DFT results

With r2SCAN+rVV10 shifted to the HSE06 gap, we obtain for BaLaAgCl₆ [P3̄1c, No. 163] an energy at which direct absorption first reaches 1 per micrometre of 5.35 eV, a theoretical energy difference ΔE (absorption onset minus band gap) of 0.05 eV, an energy at which direct absorption first reaches 10 per micrometre of 5.41 eV, an optical absorption coefficient for vertical transitions at a wavelength of 589 nm of 0.00 per μm and an ideal PCE at 0.5 μm absorber thickness (direct transitions only) of 0.0 %.
With r2SCAN+rVV10 shifted to the HSE06 gap, we obtain for ordered Cs₁.₅Li₀.₅ThS₃ [C2/m, No. 12] an energy at which direct absorption first reaches 1 per micrometre of 3.79 eV, a theoretical energy difference ΔE (absorption onset minus band gap) of 0.20 eV, an energy at which direct absorption first reaches 10 per micrometre of 4.01 eV, an optical absorption coefficient for vertical transitions at a wavelength of 589 nm of 0.00 per μm and an ideal PCE at 0.5 μm absorber thickness (direct transitions only) of 0.4 %.
With r2SCAN shifted to the HSE06 gap, we obtain for Na₂(SH)(SeH) [Pmc2₁, No. 26] an energy at which direct absorption first reaches 1 per micrometre of 4.03 eV, a theoretical energy difference ΔE (absorption onset minus band gap) of 0.23 eV, an energy at which direct absorption first reaches 10 per micrometre of 5.58 eV, an optical absorption coefficient for vertical transitions at a wavelength of 589 nm of 0.00 per μm and an ideal PCE at 0.5 μm absorber thickness (direct transitions only) of 0.0 %.
With r2SCAN+rVV10 shifted to the HSE06 gap, we obtain for CaMgCl₄ [P2/m, No. 10] an energy at which direct absorption first reaches 1 per micrometre of 6.66 eV, a theoretical energy difference ΔE (absorption onset minus band gap) of 0.30 eV, an energy at which direct absorption first reaches 10 per micrometre of 7.36 eV, an optical absorption coefficient for vertical transitions at a wavelength of 589 nm of 0.00 per μm and an ideal PCE at 0.5 μm absorber thickness (direct transitions only) of 0.0 %.
Calculations on C₉H₁₇B₉FeO₂ [P1̄, No. 2] with r2SCAN+rVV10 shifted to the HSE06 gap yield an energy at which direct absorption first reaches 1 per micrometre of 3.92 eV, a theoretical energy difference ΔE (absorption onset minus band gap) of 0.03 eV, an energy at which direct absorption first reaches 10 per micrometre of 4.00 eV, an optical absorption coefficient for vertical transitions at a wavelength of 589 nm of 0.00 per μm and an ideal PCE at 0.5 μm absorber thickness (direct transitions only) of 0.1 %.
Calculations on C₇H₁₄INaO₆ [C222₁, No. 20] with r2SCAN+rVV10 shifted to the HSE06 gap yield an energy at which direct absorption first reaches 1 per micrometre of 6.23 eV, a theoretical energy difference ΔE (absorption onset minus band gap) of 0.00 eV, an energy at which direct absorption first reaches 10 per micrometre of 6.60 eV, an optical absorption coefficient for vertical transitions at a wavelength of 589 nm of 0.00 per μm and an ideal PCE at 0.5 μm absorber thickness (direct transitions only) of 0.0 %.
With r2SCAN+U shifted to the HSE06 gap, we obtain for KRa₂Ni₂F₉ [R3m, No. 160] an energy at which direct absorption first reaches 1 per micrometre of 6.43 eV, a theoretical energy difference ΔE (absorption onset minus band gap) of 0.11 eV, an energy at which direct absorption first reaches 10 per micrometre of 6.73 eV, an optical absorption coefficient for vertical transitions at a wavelength of 589 nm of 0.00 per μm and an ideal PCE at 0.5 μm absorber thickness (direct transitions only) of 0.0 %.
Calculations on Rb₂IF [P4/nmm, No. 129] with r2SCAN shifted to the HSE06 gap + SOC yield an energy at which direct absorption first reaches 1 per micrometre of 4.97 eV, a theoretical energy difference ΔE (absorption onset minus band gap) of 0.04 eV, an energy at which direct absorption first reaches 10 per micrometre of 5.79 eV, an optical absorption coefficient for vertical transitions at a wavelength of 589 nm of 0.00 per μm and an ideal PCE at 0.5 μm absorber thickness (direct transitions only) of 0.0 %.